Calculations on the (110) surface of RuFeRhGa (space group F-43m) (8.4 Å film) with WC yield a workfunction of 4.6 eV.
With r2SCAN+SOC, we obtain for the (010) facet of Ta5Sn intermetallic (space group Cmmm) (slab thickness = 20.5 Å) a workfunction of 5.0 eV.
Calculations on the (001) surface of Ca3RhSn3 (space group C2/m) (14.2 Å film) with rVV10 yield a workfunction of 3.8 eV.
With DFT-HSE06, we obtain for the (010) surface of CaMg5Sn6 (space group C2/m) (7.2 Å film) a workfunction of 4.0 eV.
With HISS, we obtain for a 2D form of IrNi3Se8 (iridium nickel selenide) a workfunction of 6.0 eV.
With DFT-PBEsol, we obtain for the (010) facet of Ba2CaNbO6 (barium calcium niobium oxide) (space group C2/m) (slab thickness = 11.9 Å) a workfunction of 5.5 eV.
With DFT-HSE06, we obtain for the (001) facet of TiTa2Ge6 (titanium tantalum germanide) (space group C222) (slab thickness = 20.2 Å) a workfunction of 4.3 eV.
Calculations on a (110) surface slab of ZrRhCuIn intermetallic (film thickness ~9 Å) with HSE12+SOC yield a workfunction of 4.0 eV.
Calculations on the (110) facet of TiVWMn intermetallic (space group F-43m) (slab thickness = 6.4 Å) with DFT-PBEsol yield a workfunction of 4.7 eV.
Calculations on the (100) facet of MgY2Cu2 intermetallic (space group P4/mbm) (slab thickness = 3.8 Å) with SCAN+rVV10 yield a workfunction of 3.1 eV.
With DFT-HSE06, we obtain for a (110) surface slab of SrCa2Al intermetallic (~8 Å thick, indexed on the ordered crystal's axes, outermost Ca replaced by La) a workfunction of 3.0 eV.
Calculations on the (010) facet of Ir2NiCu2Al5 intermetallic (space group Amm2) (slab thickness = 4.2 Å) with HISS yield a workfunction of 4.9 eV.
With DFT-PBEsol, we obtain for a neutral S_Se center (site 2 of 5) in a sheet of Mo2NbSSe5 (27-atom supercell) a workfunction of 5.5 eV.
Calculations on the (100) facet of Ag4Cu intermetallic (space group Cmcm) (slab thickness = 7.9 Å) with DFT-HSE06 yield a workfunction of 3.9 eV.
With DFT-r2SCAN, we obtain for the (100) facet of TaRuRhGa intermetallic (space group I-4m2) (slab thickness = 8.2 Å) a workfunction of 4.6 eV.
With DFT-r2SCAN, we obtain for the (110) facet of LiZrRhSn intermetallic (space group F-43m) (slab thickness = 6.8 Å) a workfunction of 3.2 eV.
Calculations on the (001) surface of Ti2V3C4 (space group C2/m) (6.3 Å film) with DFT-PBEsol yield a workfunction of 3.1 eV.
With BEEF-vdW, we obtain for the (100) facet of LaOSe2Te (space group P4/nmm) (slab thickness = 6.2 Å) a workfunction of 4.8 eV.
With DFT-r2SCAN, we obtain for the (110) facet of MnPd3Al4 intermetallic (space group P4/mmm) (slab thickness = 4.2 Å) a workfunction of 4.7 eV.
With HSE12, we obtain for the (11-20) facet of AlCHf2 MAX phase (slab thickness = 4.9 Å) a workfunction of 3.6 eV.
Calculations on the (110) facet of V2CrCo intermetallic (space group P4/mmm) (slab thickness = 6.1 Å) with DFT-r2SCAN (remark: doubtful) yield a workfunction of 4.7 eV.
With DFT-r2SCAN, we obtain for the (100) facet of Zr2Pt2Ga intermetallic (space group C2/c) (slab thickness = 8.8 Å) a workfunction of 3.9 eV.
Calculations on the (001) facet of Mg2Au3Ag4 intermetallic (space group C2/m) (slab thickness = 8.1 Å) with HSE12s+SOC yield a workfunction of 4.6 eV.
Calculations on a (100) surface slab of Pd2Au6Al intermetallic (~14 Å thick, indexed on the ordered crystal's axes) with DFT-PBEsol yield a workfunction of 5.1 eV.
With vdW-DF-cx, we obtain for the (0001) facet of Ba3Sr3Ca intermetallic (space group P63/m) (slab thickness = 3.4 Å) (remark: doubtful) a workfunction of 0.5 eV.
Calculations on the (100) surface of LaNiCuAl2 (space group P4/nmm) (6.3 Å film) with DFT-HSE06 yield a workfunction of 3.5 eV.
Calculations on the (100) surface of Rb2VCl3F (space group Immm) (8.4 Å film) with HISS (remark: not the ground state; doubtful: the run may have ended in a false, metastable or unconverged electronic or spin state) yield a workfunction of 2.3 eV.
With r2SCAN+rVV10, we obtain for the (001) facet of Ta2RuSi2 (tantalum ruthenium silicide) (space group C2/m) (slab thickness = 7.9 Å) a workfunction of 4.3 eV.
Calculations on a (001) surface slab of PdAu2Cu2Zn2 intermetallic (~12 Å thick, indexed on the ordered crystal's axes) with SG4 yield a workfunction of 4.5 eV.
With DFT-r2SCAN, we obtain for the (10-11) facet of hexagonal B2V (slab thickness = 15.6 Å) a workfunction of 4.7 eV. When B2V (P6/mmm) is measured, the work function is 3.88 eV (probably effective work function, thermionic emission).
With DFT-HSE06, we obtain for a (10-10) surface slab of Au5Ag intermetallic (~9 Å slab cut parallel to {11-20} of the hexagonal parent structure, with Ni occupying the outermost Au sites) (remark: doubtful) a workfunction of 4.3 eV.
Calculations on the (10-10) facet of CaPtGe (calcium platinum germanide) (space group P-62m) (slab thickness = 6.1 Å) with rev-vdW-DF2 yield a workfunction of 2.8 eV.